DFT results

| formula | space group | system | method | remark | result |
|---|---|---|---|---|---|
| gaseous InMe2(vinyl) | - | name: dimethyl(vinyl)indium | ωB97M-V//ωB97X-D3(BJ) | - | ΔE for cation relaxation from the neutral equilibrium structure -0.99 eV |
| thermal atomic layer deposition of Ir by exposing Ir(111) to (η⁵-C₅H₄Me)Ir(η⁴-1,3-C₆H₈), CH3CH2I and H2 in that order | - | doses: 10 Pa for 2 s then 100 Pa for 10 s then 100 Pa for 10 s, with 5 s purges, chd: 1,3-cyclohexadiene | a mean-field microkinetic model on RPBE//rev-vdW-DF2 (worse than guessing on published processes) | this model missed its lab check; the model has no sink for the precursor's carbon, so any that stays limits growth; no growth of Ir, with solid C favoured; that may be false, as this functional puts deposition too far uphill | net growth per cycle (GPC) of Ir at 200 °C 0.00 atoms/nm²; net growth per cycle (GPC) of Ir at 300 °C 0.00 atoms/nm²; net growth per cycle (GPC) of Ir at 400 °C 0.00 atoms/nm² |
| reaction ZnCl(O2CH)(g) + e⁻ → ZnCl⁻(g) + O2CH(g) | - | - | PBE0-D3(BJ)//ωB97X-D3(BJ) | not checked against measurements | thermochemical onset at 0 K 2.14 eV |
| aqueous cleavage of the Si-N bond of Si(NH2)3-N(SiH3)2 (a cluster model of silicon nitride) by water (helped by NH4⁺) | - | microsolvated by 3 extra waters, 1 mol/L etchant, associative route | LC-ωPBE-D3(BJ)/SMD//B3LYP-D4 | this method missed its lab check; the change with temperature is unreliable; probably overstates the barrier, as another protonated group would leave first; another path, with a much lower barrier, may be taken instead; ωB97M-V's Si-N barriers are far below those from measured etch rates | lg(k/s⁻¹) per bond from Eyring theory at 80 °C and c(etchant) = 1 mol/L 1.3 |
| Mo3Al | Pm-3n | free-standing 0.68 nm thick (100) film, 5 atomic layers, both faces Al/Mo-terminated, 300 K, current along the less conductive in-plane <100> axis | PBEsol + non-self-consistent spin-orbit coupling on rescaled r2SCAN geometries | not checked against measurements; functionals differ widely on its moments | conductance per unit width in the ballistic limit 5.48 G₀/nm; ballistic conductance per unit area 0.628 ×10¹⁵ S/m²; ballistic conductance per unit area relative to bulk 1.13; conductivity normalised by its bulk value at the same constant τ 0.862 |
| acetylacetone (enol) adsorbed on Si(111), with one Cl on each top Si atom | - | intact molecule, surface coverage 0.87 nm^-2 | r2SCAN+rVV10 | not checked against measurements | ΔE_ads (negative means binding) -0.41 eV |
| amorphous phase of In-Ga-Zn-O with 1:1:4 cation stoichiometry | - | O atom (bonded to 2 Ga and 1 Zn at 1.82 to 1.92 Å), sample 2, generated by quenching, no defect introduced | r2SCAN with semicore states | such values missed their lab check; a learned potential made the glass | ¹⁷O quadrupole coupling constant (C_Q) 4.65 MHz |
| the aqueous cleavage of the Si-N bond of Si(OH)3-NHSiH3 (a cluster model of silicon nitride) by water (helped by NH3) | - | 3 further explicit waters, etchant at 1 mol/L, associative path | r2SCAN-D4/SMD//B3LYP-D4 | this method missed its lab check; the change with temperature is unreliable; ωB97M-V's Si-N barriers are far below those from measured etch rates | lg(k/s⁻¹) per bond from Eyring theory at 80 °C and c(etchant) = 1 mol/L 3.0 |
| 0.25 ML O(hcp)/Ru(0001)-(2×2) | - | Br atom (bonded to Hf) of intact adsorbed HfBr4, areal coverage of 0.99 per square nanometer | RPBE ΔSCF on r2SCAN+rVV10 geometries | not checked against measurements; partly dissociated, with a bond stretched by over 18%; a bond of the surface opens | BE(Br 3d5/2) + Φ(adsorbate-free surface) − BE(Br 3d5/2, Br bonded to Hf in HfBr4 gas) -2.21 eV |
| Si–H oxidation in Si(SiH3)3–H (Si cluster model) by H2SO5(aq) | - | extra explicit H2O: 3, etchant: 1 M and preassociated, oxidation: single-step | PBE0-D3(BJ)/SMD//B3LYP-D4 | this method missed its lab check; B3LYP-D4 and ωB97M-V disagree, so the saddle may be misplaced | overall free-energy barrier ΔG‡ (25 °C, largest climb from the reactants or any earlier minimum) 108.4 kJ/mol; log10 of the per-bond transition state theory rate in s⁻¹ at 25 °C with 1 M preformed etchant complex -6.2 |
| tetragonal (P42/nmc) HfO2 co-doped with La on 6.25% and Gd on 6.25% of the cation sites, with compensating vacancies on 3.12% of the O sites | - | cell and ions relaxed to zero stress, single Hf28La2Gd2O62 SQS cell | HSE06 | not checked against measurements; the tetragonal cell is distorted, and is tetragonal only on average | shortest pseudocubic lattice parameter 5.125 Å; bpc (apc ≤ bpc ≤ cpc) 5.128 Å; longest pseudocubic lattice parameter 5.198 Å |
| surface dissociation step CH4* + * → CH3* + H* on Ni/Si-terminated NiSi(111) | - | - | rev-vdW-DF2 | this method missed its lab check | forward barrier Ea,fwd, referenced to the adsorbed reactant 1.20 eV; Ea,app (from the gas-phase reactant) 1.05 eV |
| gaseous PH(NMe2) | - | name: (dimethylamido)hydridophosphorus | ωB97X-D3(BJ) | - | Hirshfeld atomic charge of P 0.01 e; Hirshfeld charge on the terminal H atom bonded to the central P -0.02 e; q_Hirshfeld(NMe2) 0.01 e; Hirshfeld spin population ρ_spin(P) 0.70; Hirshfeld atomic spin population of the lone hydrogen atom on the central phosphorus 0.03; NMe2 Hirshfeld spin population 0.26 |
| clean molybdenum (110) surface | - | MoO2Cl2 adsorbed on a full inhibitor layer of trimethylamine (bound by NMe3 → C3H8N* + ½ H2; 3.3 per nm²), surface cell area 1.54 nm² | r2SCAN+rVV10 | - | minimum O(molecule)–Mo(surface) distance 2.10 Å; shortest Mo_mol···Mo_surf contact 2.55 Å; Δz of the precursor's Mo from the undisturbed layer's top heavy atom, positive above it -1.4 Å; net Bader charge of the adsorbed molecule -2.67 e |
| an adatom of F on free-standing monolayer 2H-WSe2 | - | - | dielectric-dependent range-separated hybrid r2SCAN | - | q at EF = E_VBM + Eg/2 -1 e; highest thermodynamically stable charge state 1 e; lower limit of the stable charge-state range -1 e |
| molecular N2 interstitial defect in low-density a-InGaZnO4 (5.24 g/cc) | - | site next to a void, relaxing at q = 0 to an N2 molecule with no N–metal bonds, Fermi level at the CBM, referenced to gas-phase N2 | HSE06 | a learned potential made the glass; not checked against measurements; without dispersion; one site in one model | defect formation energy E^f[X^q] for q = 0 0.03 eV |
| Pbcn-phase Hf0.5Zr0.5O2 with In and Ta substituting 12.5% and 12.5% of the cations, respectively | - | cell and ions relaxed to zero stress, single Hf12Zr12In4Ta4O64 SQS cell | PBEsol | not checked against measurements | calculated VBM–CBM gap (counting any defect levels) 3.90 eV |
| gaseous InH2(OH) | - | name: dihydrido(hydroxo)indium | B2GP-PLYP-D3(BJ)//ωB97X-D3(BJ) | not checked against measurements | vertical ionization potential 10.85 eV; adiabatic ionization energy 9.77 eV; adiabatic electron affinity 0.53 eV; first VDE of the corresponding monoanion 1.34 eV |
| gaseous TeHCl⁺ | - | doublet, cation of: chlorohydridotellurium | ωB97X-D3(BJ) | - | Te–H interatomic distance 1.662 Å; Te–Cl interatomic distance 2.231 Å; angle between the Te–Cl and Te–H bonds 95 degrees |
| a-SiO2 (4.1 OH/nm²) | - | B atom (bonded to 3 F, and to O of the surface) of intact adsorbed BF3, areal coverage of 0.69 per square nanometer | r2SCAN ΔSCF on r2SCAN+rVV10 geometries | its lab check passed, but had no case like this; one small patch, and a learned potential made the glass; the surface is metastable, as it has a lower form; at best metastable, as a reacted form is lower | B 1s core-level binding energy (CLBE, from the surface's pre-adsorption vacuum level, aligned to one measured peak) 200.70 eV |
| orthorhombic LaCoAl4 | #51 | structure optimized with r2SCAN, axes chosen so that a > c > b | LAK | - | ballistic conductance per unit area across the (001) plane 0.109 ×10¹⁵ S/m²; ballistic conductance per unit area across the (100) plane 0.103 ×10¹⁵ S/m²; ballistic conductance per unit area across the (010) plane 0.0849 ×10¹⁵ S/m²; ballistic conductance per unit area across the (110) plane 0.0944 ×10¹⁵ S/m²; ballistic conductance per unit area across the (101) plane 0.112 ×10¹⁵ S/m²; ballistic conductance per unit area across the (011) plane 0.0959 ×10¹⁵ S/m² |
| an isolated pair of neutral Se and Lu atoms | - | lowest electronic state found, relative to the separate atoms | scalar-relativistic CCSD(T) | not checked against measurements | energy relative to the separated atoms at R = 1.1 Å 122.4 eV; energy relative to the separated atoms at R = 1.2 Å 78.85 eV; energy relative to the separated atoms at R = 1.4 Å 33.41 eV; energy relative to the separated atoms at R = 1.5 Å 21.23 eV; energy relative to the separated atoms at R = 1.6 Å 12.79 eV; energy relative to the separated atoms at R = 1.8 Å 2.649 eV |
| m-HfO2 | - | Hf_i defect, charge +1, spin 1/2, about C1 symmetry, nucleus: O with 4 Hf at 2.11 to 2.25 Å, 3.35 Å from the atom with the most spin | DD-PBE0 on HSE06 geometries | - | isotropic part of the ¹⁷O hyperfine tensor -14.8 MHz; oxygen-17 anisotropic hyperfine constant b, defined by A∥ = a + 2b -3.31 MHz; quadrupolar coupling constant χ of oxygen-17 -0.95 MHz; spin density integrated over the atom's Voronoi cell 0.050 electrons |
| cubic W | #229 | Cl_W defect | r2SCAN | not checked against measurements | site energy of Cl relative to its most favourable site, E_f − E_f,min 0.00 eV |
| cubic Laves phase LaNi2 | - | structure optimized with r2SCAN | LAK + Boltzmann transport with a constant mean free path | the same calculation in r2SCAN missed its lab check | low-field ordinary Hall constant at 295 K (positive if hole-like) 2.62 ×10⁻¹⁰ m³/C |
| the gas-phase reaction LaHCl2 → LaCl2 + H | - | - | a collision-limit estimate on ωB97M-V//PBE0-D3(BJ) | not checked against measurements | common logarithm of an upper bound on the high-pressure-limit rate constant in s⁻¹ at 200 °C -17.2; common logarithm of an upper bound on the high-pressure-limit rate constant in s⁻¹ at 300 °C -11.5; common logarithm of an upper bound on the high-pressure-limit rate constant in s⁻¹ at 400 °C -7.4 |
| the gas-phase reaction TiCpCl3 → TiCpCl2 + Cl | - | - | a collision-limit estimate on PBE0-D3(BJ) | not checked against measurements | common logarithm of an upper bound on the high-pressure-limit rate constant in s⁻¹ at 200 °C -19.7; common logarithm of an upper bound on the high-pressure-limit rate constant in s⁻¹ at 300 °C -13.1; common logarithm of an upper bound on the high-pressure-limit rate constant in s⁻¹ at 400 °C -8.5 |
| Si3Ge (P-4m2) with In on 1.56% of the Ge sites (1.9×10²⁰ cm⁻³) | - | ordered alloy, periodic array of neutral dopants, at the undoped r2SCAN lattice, no spin-orbit coupling | LAK on r2SCAN geometries | the same calculation in HSE06 missed its lab check | calculated Eg(charged) − Eg(neutral) for the undoped host with as many holes in jellium 0.004 eV; optical effective mass of the undoped host with the same number of holes in a jellium background 0.329 m0; ħω_p (unscreened, undoped host with jellium background, equal hole density) 0.889 eV |
| solid Hf(C7H7)(C5H5) (C7H7 has SMILES C1=CC=C[CH-]C=C1) | - | molecular crystal, space group Pnma, 4 formula units per primitive cell, hypothetical packing copied from the Zr analogue | r2SCAN+rVV10//rev-vdW-DF2 | the same calculation in rev-vdW-DF2 missed its lab check on differences between like compounds; melting and decomposition are ignored; a very soft mode may overstate the entropy and pressure | decimal logarithm of the saturated vapour pressure in Pa at 25 °C -3.9; decimal logarithm of the saturated vapour pressure in Pa at 100 °C -0.1; decimal logarithm of the saturated vapour pressure in Pa at 150 °C 1.6; decimal logarithm of the saturated vapour pressure in Pa at 200 °C 3.0; sublimation temperature at 1 Torr vapor pressure 439 K |
| NiSi2 | Fm-3m | randomly placed Si vacancies, 5.8 per 100 lattice sites, or 9% of the Si sites, atoms at rest, averaged over directions | LDA + Kubo-Greenwood on PBEsol geometries | not checked against measurements | residual electrical resistivity 73.0 uOhm cm; ρ_res/c (c = defect concentration) 13 μΩ cm per % of sites |
| atomic Si adsorbed on Co/Si-terminated CoSi(100) | - | - | rev-vdW-DF2 | - | shortest bond from adsorbate Si to surface Si 2.38 Å; minimum adsorbate–surface Si–Co distance 2.39 Å |
| interstitial H near the orthorhombic Hf0.5Zr0.5O2(100)/amorphous SiO2 interface | - | 2.7 Å into the amorphous SiO2 from interface 2, bonded to 1 O at charge +1, bonded to 1 Si + 1 Zr at charge -1, Fermi level at the VBM of orthorhombic Hf0.5Zr0.5O2, against H2 molecules | r2SCAN | one site in one model; its depth differs with its charge; not checked against measurements | E^f (q = +1) -3.61 eV; E^f (q = -1) 3.79 eV |